Calculated properties

Sn3Ge6Si14P (No. 1), close pair by PBEsol (remark: doubtful) => defect pairing energy (negative when pairing is favourable) 0.859 eV
Pd7SeTe8 (No. 12), middle pair by PET-OMat-S (machine-learned potential) (remark: doubtful: the cell, or its vacuum, may be too small for this result) => defect pairing energy (negative when pairing is favourable) -0.158 eV
Y4IrSi7 (Cmmm), close pair by MACE-MPA-0 (machine-learned potential) => defect pairing energy (negative when pairing is favourable) 2.106 eV
Ge23Se (No. 1), close pair by PET-OMAD-S (machine-learned potential) (remark: doubtful: the cells may differ in a second way, such as a distortion that only some of them made, so their differences needn't come from the stated change) => defect pairing energy (negative when pairing is favourable) -0.190 eV
Na3Fe3Se6H2O22 (P1), close pair by r2SCAN (remark: doubtful: it includes the strain energy of another functional's geometry) => defect pairing energy (negative when pairing is favourable) 0.091 eV
Ga2Al5GeSb8 (C2), far pair by HSE06 (remark: doubtful: it includes the strain energy of another functional's geometry) => defect pairing energy (negative when pairing is favourable) -0.078 eV
Ti7RhAl4C4 (No. 12), close pair by PET-OMat-S (machine-learned potential) => defect pairing energy (negative when pairing is favourable) -0.236 eV
Ca10PbSb5 (No. 12), close pair by r2SCAN => defect pairing energy (negative when pairing is favourable) -0.102 eV
V8CdIr7 (No. 107), middle pair by r²SCAN+SOC (remark: doubtful: it includes the strain energy of another functional's geometry) => defect pairing energy (negative when pairing is favourable) 0.529 eV
Zn15CdS10Te6 (Cm), close pair by MACE-MPA-0 (machine-learned potential) => defect pairing energy (negative when pairing is favourable) -0.022 eV
K3Cd3OCl8 (P1), close pair by HSE06 (remark: doubtful: it includes the strain energy of another functional's geometry) => defect pairing energy (negative when pairing is favourable) 0.620 eV
HfW2MoSi7As (No. 65), far pair by PBEsol (remark: doubtful) => defect pairing energy (negative when pairing is favourable) 0.097 eV
In2B25P27 (No. 44), close pair by PBEsol => defect pairing energy (negative when pairing is favourable) -0.311 eV
Li17CoO18 (Cm), close pair by WC (remark: doubtful: it includes the strain energy of another functional's geometry) => defect pairing energy (negative when pairing is favourable) -4.254 eV
Ga8TaTe7 (No. 12), close pair by HSE06+D3(BJ) (remark: doubtful: it includes the strain energy of another functional's geometry) => defect pairing energy (negative when pairing is favourable) -3.631 eV
Ag8Al7Sn (Cm), far pair by PBEsol (remark: doubtful) => defect pairing energy (negative when pairing is favourable) -0.166 eV